Computed values

- K2Li2HfTe4 (C2/m): DFT-HSE06 calculated lowest direct bandgap 1.07 eV
- NbTaBaO₆ (P2/m): DFT-r2SCAN calculated lowest direct bandgap 3.66 eV
- In₂Ba₃O₅Cl₂ (I2₁3): DFT-HSE06 calculated lowest direct bandgap 4.26 eV
- Co₃Pa₃Sb₄ (I4̄3d): DFT-r2SCAN calculated lowest direct bandgap 0.74 eV